- mercury osmium oxide (HgOs<sub>3</sub>O<sub>9</sub>) (P6/mmm): r2SCAN meta-GGA mass density 8.90 g/cc, energy of cohesion 4.88 eV per atom, total DOS at the Fermi energy 0.417 per eV per atom
- K<sub>2</sub>Be<sub>2</sub>GeSe (Imm2): HSE06 hybrid DFT calculated bandgap 0.87 eV